tetragonal Rb2KPdCl6 (#87)
functional: DFT-PBEsol
formation enthalpy: -1.40 eV atom⁻¹

tetragonal MgIr2Ga (#123), ε_biax = +1.5% in the (100) plane
functional: DFT-HSE06
V/N: 14.3 Å³ per atom